Simulation summary

Compound & Symmetry & System & Method & Remark & Result \\
\hline
Ga3AlSb4 & I222 & In substituting for Ga (site 2 of 2), 1 in 9 & AM05 & - & electronic density of states near the Fermi level (within about 0.4 eV) 0.386 states/eV per atom \\
Cr5BSi3 & P63/mcm & - & DFT (r2SCAN) & - & electronic density of states near the Fermi level (within about 0.4 eV) 0.601 states/eV per atom; DOS spin polarization near E_F 9.57 %; maximum atom-resolved spin moment 1.267 Bohr magnetons \\
Sr₂Rh₄GeSb₃ & P-4m2 & neutral rhodium on the antimony site (RhSb) (4-fold site), calculated in a cell of 30 atoms & hybrid DFT (HSE06) & - & electronic density of states near the Fermi level (within about 0.4 eV) 0.487 states/eV per atom \\
spinel MgV₂O₄ & - & ruthenium incorporated on the magnesium sublattice (Ru_Mg), substituted fraction x = 1/4 & DFT (PBEsol) & not the ground state; doubtful & electronic density of states near the Fermi level (within about 0.4 eV) 0.698 states/eV per atom; DOS spin polarization near E_F 73.35 %; total magnetic moment per cell 11.52 Bohr magnetons; maximum atom-resolved spin moment 1.828 Bohr magnetons \\